DFT results

According to PET-OMAD-S (machine-learned potential), HfZr2B6 (space group R-3m) has a VRH shear modulus G of 205.4 GPa, a Hill Young's modulus E_H of 473.3 GPa, a highest Gamma-point phonon wavenumber of the calculated cell of 749.4 cm⁻¹, a ΔE_mix vs. P6/mmm HfB2 and P6/mmm ZrB2 of -0.366 meV per atom, a VRH Poisson's ratio of 0.152 and a polycrystalline longitudinal elastic wave velocity v_l of 7.970 km/s. According to AM05, intermetallic Ru3Mo (space group Pm-3m, #221) (remark: doubtful) has a ⟨v_F⟩ of 5.126 10⁵ m/s.